Simulation summary

Q: What does PET-OMat-S (machine-learned potential) give for NpIr2Si2 [P4/nmm] (+2.25% uniaxial strain along [001]) (remark: not the ground state)?
A: The wavenumber of the lowest-lying optical phonon at the Brillouin zone centre (negative if imaginary) is 61.88 cm⁻¹.